Calculated properties

When Ir growth on Ir(211) by thermal ALD, half-cycle A: Ir(CH₂CHCH₂)₃, half-cycle B: O₃ (doses: 10 Pa for 2 s then 100 Pa for 10 s, with 5 s purges) is calculated with a mean-field microkinetic model on optB88-vdW//rev-vdW-DF2 (worse than guessing on published processes) (remark: this model missed its lab check; every site acts as a step edge in the model; the precursor already loosens a ligand as it lands; the model has no sink for the precursor's carbon, so any that stays limits growth; saturation is unsure, as dense layers rebuild the surface; unlimited, CVD-like growth from an endless supply of gas, with solid C favoured; the outcome rests on a by-product's vapour pressure, which is very unsure), the net per-cycle Ir growth at 400 °C is 43 atoms/nm².